When N2 adsorbed on Mo(111) is calculated with RPBE//rev-vdW-DF2 (remark: the same calculation in rev-vdW-DF2 missed its lab check on binding energies), the adsorption Gibbs free energy ΔG_ads(T, p) at T = 200 °C and p = 10 Pa, harmonic approximation is 0.73 eV, the adsorption Gibbs free energy ΔG_ads(T, p) at T = 300 °C and p = 10 Pa, harmonic approximation is 0.98 eV and the adsorption Gibbs free energy ΔG_ads(T, p) at T = 400 °C and p = 10 Pa, harmonic approximation is 1.22 eV.